Calculated properties

Calculations on ZrMoN2 (P-3m1) (+0.5% biaxial strain in the (11-20) plane) with DFT-PBEsol yield a DOS near E_F (about ±0.2 eV) of 0.321 states/eV per atom.
With AM05, we obtain for AuIn2Sn2 (I4/mmm) a DOS near E_F (about ±0.2 eV) of 0.423 states/eV per atom.
Calculations on MnFePt6 (P4/mmm) (+1% biaxial strain in the (001) plane) with DFT-PBE yield a DOS near E_F (about ±0.2 eV) of 0.838 states/eV per atom, a spin polarization around the Fermi energy of 2.57 %, a largest atomic spin magnetic moment of 3.834 μ_B, an E_strain of 2.490 meV per atom and an average in-plane normal stress (+ tensile, − compressive) of 2.632 GPa.
Calculations on Nb5C2N3 (R-3m) ((0001) plane strained biaxially by -1.2%) with DFT-PBE yield a DOS near E_F (about ±0.2 eV) of 0.419 states/eV per atom.
Calculations on TaNbN2 (P-6m2) (shear strain of +5.4% between the [1-100] and [0001] directions) with DFT-PBEsol yield a DOS near E_F (about ±0.2 eV) of 0.201 states/eV per atom, an average v_F of 4.537 10⁵ m/s, an E_strain of 20.87 meV per atom and a τ_shear of 11.78 GPa.
With PW91, we obtain for Mn3Co3Ge2 (Amm2) a DOS near E_F (about ±0.2 eV) of 1.112 states/eV per atom, a spin polarization around the Fermi energy of -13.16 % and a largest atomic spin magnetic moment of 1.910 μ_B.
With DFT-PBEsol, we obtain for WMoN2 (Pmm2) (-3.6% strain along the [001] axis, no transverse cell relaxation) a DOS near E_F (about ±0.2 eV) of 0.486 states/eV per atom, an average v_F of 5.810 10⁵ m/s, an E_strain of 28.61 meV per atom and an applied uniaxial stress (σ > 0 for tension) of -26.01 GPa.
Calculations on SiGe (I-4m2) with DFT-PBE yield a DOS near E_F (about ±0.2 eV) of 0.377 states/eV per atom and an average v_F of 13.22 10⁵ m/s.
With DFT-r2SCAN, we obtain for Pb2SbNbTe6 (P-3m1) a DOS near E_F (about ±0.2 eV) of 0.541 states/eV per atom.
With DFT-PBEsol, we obtain for BaPbSO6 (F-43m) a DOS near E_F (about ±0.2 eV) of 1.272 states/eV per atom.
With DFT-PBE, we obtain for BiMnO3 (R3m) a DOS near E_F (about ±0.2 eV) of 0.131 states/eV per atom, a spin polarization around the Fermi energy of 99.99 % and a largest atomic spin magnetic moment of 3.681 μ_B. In the lab, BiMnO3 (monoclinic perovskite, C2) shows an ordered moment of 3.2 μB (for Mn, 20 K, neutron powder diffraction).
Calculations on Ni3Cu3Sn2 (R-3m) with DFT-PBE yield a DOS near E_F (about ±0.2 eV) of 0.453 states/eV per atom.
With DFT-PBEsol, we obtain for RuPt2NiGe4 (Pm) (-1.5% uniaxial deformation along [010]) a DOS near E_F (about ±0.2 eV) of 0.433 states/eV per atom, an E_strain of 0.709 meV per atom and an applied uniaxial stress (σ > 0 for tension) of -0.796 GPa.
With rSCAN, we obtain for rock-salt YAs (Fm-3m) a DOS near E_F (about ±0.2 eV) of 0.081 states/eV per atom.
With DFT-PBEsol, we obtain for Hf4WC5 (R-3m) (+0.8% uniaxial deformation along [0001]) a DOS near E_F (about ±0.2 eV) of 0.200 states/eV per atom, an E_strain of 1.004 meV per atom and an applied uniaxial stress (σ > 0 for tension) of 3.606 GPa.
Calculations on Mg7Al (P-6m2) with DFT-PBE yield a DOS near E_F (about ±0.2 eV) of 0.413 states/eV per atom.